Simulation summary

[DFT (r2SCAN)] monoclinic Sc5Co (C2/m): minimum atomic pair distance r_min = 2.612 Å
[hybrid DFT (HSE06)] (10-10)-oriented hexagonal MgLaCu surface (P-62m), 19.8 Å thin film: E_vac − E_F = 2.85 eV
[MACE-MPA-0 (machine-learned potential)] Ta2WSi2 (P4/mbm): elastic stiffness constant C44 = 174.8 GPa, VRH Poisson's ratio = 0.306, longitudinal wave speed c_L in a polycrystal = 5.955 km s⁻¹, transverse elastic wave velocity in the polycrystal = 3.151 km s⁻¹, Debye temperature from elastic constants = 428.0 K
[DFT (PBEsol)] (010)-oriented monoclinic Sr2NiGe2 surface (C2/m), 4.3 Å thin film: surface energy σ = 0.74 J/m^2
[DFT (r2SCAN)] Hf4Co2Ni2SiGe7 (Cm): density ρ = 10.13 g/cm3, mean NN distance = 2.463 Å, a-axis length = 11.21 Å, b = 7.668 Å, c lattice constant = 6.366 Å, lattice angle β of the conventional cell = 117.1 °
[PET-OMat-S (machine-learned potential)] Sr3CaS4 (Cmmm): volume = 26.8 Å³ per atom
[DFT (PBEsol)] Ag (Fm-3m), (311) surface, 9.8 Å film: E_vac − E_F = 4.29 eV; vs expt.: Ag (Fm-3m): work function 4.3 eV (approximate)
[r²SCAN+rVV10] β-FeSi2, Be replacing Si (site 2 of 2), 1/16 substitution (remark: doubtful: it includes the strain energy of another functional's geometry): substitution energy E_sub = 1.32 eV